First-principles data

Crystal, Symmetry, Functional, DOS within ~0.4 eV of E_F [states/eV per atom], Spin polarization around the Fermi energy [%], Maximum site-projected spin moment [μ_B]
LaGdGa2Al6, Amm2, PBEsol+U, 0.458, 1.49, 6.951
Mg2CoO3, P-3m1, BEEF-vdW, 0.359, -99.46, 2.568